Simulation summary

## ordered In0.5Ga0.25Al0.25Sb (space group #25)
GW (G₀W₀@HSE06) results
calculated electronic band gap: 0.89 eV

## GaZnAsS (space group #160), biaxially strained by +0.75% in the (0001) plane
r²SCAN results
ε_zz (z normal to the (0001) plane): -0.363 %

## ordered Cd0.5Hg0.5Se (space group #160)
GAM results
calculated electronic band gap: 0.00 eV

## HfTiSb (space group #107)
MACE-MPA-0 (machine-learned potential) results
lowest Γ-point phonon frequency excluding acoustic modes (imaginary reported as negative): 118.3 cm-1